First-principles data

formula	symmetry	system	method	remark	result
NaCuZr2F11	P-1	(010) surface, ending in CuF2 over F, from the bulk band edges	DFT-HSE06	-	E_vac − E_CBM 5.11 eV
B2 ScRh	Pm-3m	(111) surface, ending in Sc over Rh and, on the other side, ending in Rh over Sc	DFT-r2SCAN	-	average surface energy of the two slab faces 2.06 J/m2; mean tensile surface stress averaged over in-plane directions 2.0 N/m
ScAsS3	Pnma	(103) surface, ending in S over As, S, 2 S, S, ScS and ScAs, from the bulk band edges	DFT-HSE06	-	VBM depth below vacuum 6.16 eV
C32H28F6N8O4Zn	P-1, #2	sulfur substituting for fluorine, 2i position, fractional coordinates 0.5, 1.0, 0.66	r2SCAN+rVV10 with HSE06 band edges	-	(+/0) thermodynamic transition level above the valence band edge 1.80 eV; (+/0) thermodynamic transition level below the conduction band edge 3.47 eV; (0/-) thermodynamic transition level above the valence band edge 2.21 eV; (0/-) thermodynamic transition level below the conduction band edge 3.06 eV
BaCu2Sb2	I4/mmm	(001) surface, ending in half a plane of Ba over Sb	DFT-r2SCAN	-	displacement of surface barium atoms away from the middle of the slab -0.43 Å
Ba1.8Sr0.2CuO3	Immm	random alloy	DFT-r2SCAN	-	average first-neighbour Ba–O interatomic distance 2.75 Å; average first-neighbour Sr–O interatomic distance 2.67 Å
AuAg2Y3	P4/mmm, #123	(103) slab, AuAg2Y3 termination above AuAg2Y3	DFT-r2SCAN	-	mean of the two principal surface stresses (tension positive) 1.0 N/m
hcp Dy	P63/mmc	(10-11) surface, ending in Dy over Dy	DFT-r2SCAN	-	surface energy 1.04 J/m2
Ba2P2Se6	P21/c	O on Se's site, site 4e at 0.15 0.2 0.96	r2SCAN+rVV10 with HSE06 band edges	further charges may be stable	unpaired electron number in the q = +1 state 1; unpaired electron number in the q = 0 state 0.00
polar orthorhombic hafnium oxide	Pca2_1, #29	scandium substituting for hafnium neighboring strontium substituting for hafnium	DFT-r2SCAN	-	metastable (-/2-) thermodynamic transition level above the valence band edge 0.77 eV; metastable (2-/3-) thermodynamic transition level above the valence band edge 0.79 eV
cubic distrontium silicide	-	(331) slab, Sr termination above Si, from the bulk band edges	DFT-HSE06	-	E_vac − E_CBM 2.35 eV
WO2	P42/mnm	neutral O vacancy, O-rich	r2SCAN+U	-	formation energy E_f 6.08 eV